We ran r2SCAN+rVV10 on S substituting for O (site 1 of 4) in Sc2PbZrO6 (space group Pmn21) (1 in 24) (remark: doubtful: it includes the strain energy of another functional's geometry) and found that its substitution energy is 3.66 eV.